Calculated properties

formula; symmetry; theory; remark; formation energy [eV/atom]
triclinic BaB₂ZrS₃O₃; P1; N12; doubtful: it includes the strain energy of another functional's geometry; -1.99